Calculated properties

compound & system & functional & remark & result \\
\hline
model SiOCH: methylated a-SiO2, 2.8 Si-CH3 nm⁻², 1.4 OH nm⁻² & reaction O-H* + MoO2Br2 → O-MoO2Br* + HBr, supercell area 1.45 nm², p_gas = 10 Pa & transition-state theory on HSE06-D3(BJ)//r2SCAN+rVV10 & r2SCAN+rVV10 missed its lab check on sticking probabilities; one patch of a glass that a learned potential made; the slab may have a lower form & Arrhenius activation energy E_a with the adsorbed state as initial state, T = 250 °C 0.85 eV; log10(k/s⁻¹) from the adsorbed state at 250 °C 4.1; log10 k_r (reverse reaction, k_r in s⁻¹) at 250 °C 6.3; log10 of the reaction probability at 250 °C -5.3 \\
clean Mo(110) & reaction [C4H9O3P]H* + MoOCl4 → [C4H9O3P]MoOCl3* + HCl at a full inhibitor layer of butylphosphonic acid (bound by BuPO3H2 → PC4H10O3* + ½ H2; 5.9 per nm²), supercell area 1.54 nm², p_gas = 10 Pa & transition-state theory on r2SCAN+rVV10 & not checked against measurements; each molecule is taken to wait as the bound ion; from a constrained structure, not a true saddle; its electronic state is in doubt; the adsorbed precursor is ionized, so this holds only at about one per cell; with estimated vibrations & Arrhenius activation energy E_a with the adsorbed state as initial state, T = 400 °C 5.05 eV; log10 of the forward prefactor in s⁻¹ at 400 °C, with the adsorbed state as the initial state 12.2; log10(k/s⁻¹) from the adsorbed state at 400 °C -25.6 \\